Calculated properties

Task: estimate the DFT (r2SCAN) result for LaPt2Si2Y (No. 164).
Answer: shear modulus 41.4 GPa, Young's modulus 111 GPa, Poisson ratio 0.34, density 8.81 g/cm³, hydrostatic bulk modulus 110 GPa and universal anisotropy index 0.30

Q: What does DFT (r2SCAN) give for Ba3O9Sb2Y (No. 164)?
A: The calculated band gap with spin-orbit coupling is 0.00 eV.